DFT results

[PET-OMat-S (machine-learned potential)] HfNbN2 (Pmma, no. 51): isotropic shear modulus μ (Hill approximation) = 144.7 GPa, VRH-averaged elastic modulus E = 370.5 GPa, ν_VRH = 0.280, longitudinal wave velocity of the polycrystalline aggregate = 6.564 km s⁻¹, polycrystalline shear wave velocity = 3.627 km s⁻¹, Debye temperature from elastic constants = 536.2 K